First-principles data

We ran RPBE-D3//r²SCAN+rVV10 on Ti(OiPr)4 adsorbed on bare GaN(10-10) (molecular adsorption, coverage 0.55 nm⁻²) (remark: not checked against measurements) and found that its adsorption energy (negative if bound) is -3.68 eV.

When Al(N(CH3)2)3 adsorbed on Al/Sc-terminated Al3Sc(111) precovered with 7.9 Br per nm² (2.03 nm² cell) is calculated with rev-vdW-DF2 (remark: this method missed its lab check on clean surfaces), the adsorption energy (negative if bound) is -0.72 eV.

When the gas-phase dissociation Sb(SiMe3)Cl2⁻ → Sb(SiMe3)Cl + Cl⁻ is calculated with ωB97M-V//ωB97X-D3(BJ) (remark: not checked against measurements), the dissociation energy at 0 K is 1.54 eV.

When cyclo[C(CH)CCCHCH] adsorbed on Al-terminated D023-ZrAl3(110) is calculated with r²SCAN+rVV10//rev-vdW-DF2 (remark: the same calculation in rev-vdW-DF2 missed its lab check), the formation energy (against CH4(g) and H2(g)) is 8.03 eV.

When a metal with a share of the trapped electrons at an O vacancy holding one H (charge -1; with two electrons trapped on metals) in amorphous In-Ga-Zn-O (In:Ga:Zn = 1:2:1) is calculated with LAK ΔSCF on r²SCAN geometries (remark: not checked against measurements; a learned potential made the glass; without the cell's charged background, about 0.2 eV higher per unit of positive charge; some sites may ionize in a larger cell; some sites aren't minima in HSE06; some sites include a lasting rearrangement of the glass; most sites are probably less stable than at charge +1), the core-level Ga 2p binding-energy shift (relative to its element's mean in the defect-free film, mean over 21 sites where that is Ga) is -0.69 eV, the core-level Ga 2p binding-energy shift (relative to its element's mean in the defect-free film, lowest of 21 sites where that is Ga) is -1.17 eV, the core-level Ga 2p binding-energy shift (relative to its element's mean in the defect-free film, highest of 21 sites where that is Ga) is -0.40 eV, the core-level In 3d binding-energy shift (relative to its element's mean in the defect-free film, mean over 22 sites where that is In) is -0.51 eV, the core-level In 3d binding-energy shift (relative to its element's mean in the defect-free film, lowest of 22 sites where that is In) is -0.89 eV and the core-level In 3d binding-energy shift (relative to its element's mean in the defect-free film, highest of 22 sites where that is In) is 0.16 eV.

We ran r²SCAN molecular dynamics on the recoil ejection of F from the surface of Mo(110), with half a layer of O in threefold hollows (2×1), then modified (added F: 3.6 per nm²) (kick along the outward normal to the F atom, which has 3 F-Mo bonds to the surface and is outermost, 1.12 nm² cell at 0 K, one trajectory after a recoil of 5.296 eV) and found that its magnetic moment within the F's atomic spheres (at 7.57 fs) is 0.00 μB, its magnetic moment within the F's atomic spheres (at 16.35 fs) is 0.00 μB, its magnetic moment within the F's atomic spheres (at 25.29 fs) is 0.00 μB, its magnetic moment within the F's atomic spheres (at 38.72 fs) is 0.33 μB and its magnetic moment within the F's atomic spheres (at 54.82 fs) is 0.47 μB.

When the reaction Ti(N(CH3)2)3(Cp)* → Ti(N(CH3)2)3* + (Cp)* on Si-terminated C54-TiSi2(111) precovered with 2.8 (Cp) per nm² (1.82 nm² cell) is calculated with rev-vdW-DF2 (remark: this method missed its lab check on clean surfaces' barriers; it binds differently on the clean surface), the energy of the transition state less that on the clean surface, both relative to the gas is 2.14 eV.

When the etch step CHF3(g) → CHF2 (on 1 O and 2 Sr) + F (on 4 Sr and 1 Ti), with the surface's Ti-O, Sr-O and Sr-O parted (CHF3 breaking its C-F bond) on tetragonal SrTiO3(001) exposing a bare SrO surface plane (surface unit cell of 1.21 nm²) is calculated with HSE06-D3(BJ)//r²SCAN+rVV10 (remark: not checked against measurements), the reaction energy (from the separated reactants to the product) is -2.97 eV.

When a Ga atom (bonded to 4 O; 3.26 Å from the defect) at an O vacancy holding one H (charge +1; as H on metal; the missing O was bonded to 2 In, 1 Ga and 1 Zn; nearest metals Ga at 1.8 Å, Zn at 2.1 Å, In at 2.2 Å, In at 2.5 Å and In at 3.4 Å) in amorphous In-Ga-Zn-O (In:Ga:Zn = 3:2:1) is calculated with LAK on r²SCAN geometries (remark: such values missed their lab check; a learned potential made the glass), the quadrupole coupling C_Q of ⁷¹Ga is 8.9 MHz.

We ran rev-vdW-DF2 + harmonic transition-state theory on outward diffusion of P at the Si-terminated IrSi(011) surface (axes b < a < c, 1.3 P atoms/nm², from its most stable site up to 2.15 Å deep to that on the surface) (remark: not checked against measurements; a host atom moved far off its site; metastable, as a structure with a displaced host atom lies over 1 eV lower; a lower route may have been missed; the saddle leads to a state with a displaced host atom) and found that its log10 of the rate constant in s⁻¹ (200 °C) is 10.6, its log10 of the rate constant in s⁻¹ (300 °C) is 11.0 and its log10 of the rate constant in s⁻¹ (400 °C) is 11.3.

When Ni(tmeda)Cl2* + Al(C2H5)2* -> Ni(tmeda)Cl* + Al(C2H5)2Cl* on the Al-terminated (10-11) surface of Ni2Al3 (tmeda: tetramethylethylenediamine) is calculated with r²SCAN+rVV10//rev-vdW-DF2 (remark: this method puts whole depositions too far uphill), the reaction energy (each species adsorbed separately) is -0.32 eV.

We ran rev-vdW-DF2 on an ordered monolayer of the carboxylic acid C7H5F9O2 (R-COOH → RCOO* + ½ H2, R = 1H,1H,2H,2H-perfluorohexyl) on bare W(110) (2.36 molecules per nm², 1 per cell) (remark: not checked against measurements) and found that its work function of the uncoated surface is 5.07 eV.

We ran transition-state theory on r²SCAN+rVV10 on the reaction Si-O + HCl → Si-Cl + H-O of one molecule with one Si-O bond in borosilicate glass with an atomic ratio B:Si = 4:15 (modeled as Si30B8O72) (attack at the Si of one SiO4 unit, 1.62 Å bond taken as typical, leaving O shared by 2 Si with a bridging angle of 151°) (remark: not checked against measurements; the glass is a bond-switching model; may be several orders of magnitude too high; rough, as the saddle's unstable mode wasn't resolved; no tunnelling or back reaction) and found that its log10 of the rate constant in s⁻¹ (once the molecule is beside the bond, 25 °C) is -22.7 and its log10 of the rate per bond in s⁻¹ (in equilibrium with the gas at 1 bar, 25 °C) is -22.9.

When a C atom (bonded to H, 2 C and Mg; one of 5 alike) of adsorbed MgCp2 (with a ligand detached from its metal) on bare NiAl(110) (coverage 1.08 per nm²) is calculated with r²SCAN ΔSCF on r²SCAN+rVV10 geometries (remark: not checked against measurements; partly dissociated, with a bond stretched by over 18%), the core-level C 1s binding-energy shift (relative to C bonded to H, 2 C and Mg in gaseous MgCp2, after adding the adsorbate-free surface's work function) is -0.94 eV, the initial-state part of the C 1s shift (relative to C bonded to H, 2 C and Mg in gaseous MgCp2, after adding the adsorbate-free surface's work function) is 0.77 eV and the final-state (screening) part of the C 1s shift (relative to C bonded to H, 2 C and Mg in gaseous MgCp2, after adding the adsorbate-free surface's work function) is -1.71 eV.

When wurtzite Zn0.67Mg0.33O with Sc on 12.5% of the cation sites and compensating vacancies on 6.25% of the cation sites (stress-free, one quasi-random Zn23Mg16Sc6O48 cell) is calculated with r2SCAN meta-GGA (remark: not checked against measurements; functionals disagree widely), the electromechanical coupling kt² is 32.0 %.

We ran r²SCAN on HSE06 geometries on a substitutional bismuth impurity at the tin site in rutile SnO2 (P4_2/mnm, #136) (charge 0, spin 1/2, about D2h symmetry) and found that its net spin on all the Bi atoms is 0.20 electrons, its net spin on all the O atoms is 0.74 electrons and its net spin on all the Sn atoms is 0.06 electrons.